At the r2SCAN level, Y6In2GaP3 in C2/m (remark: without LO-TO splitting) shows a highest zone-center phonon frequency of 309 cm-1.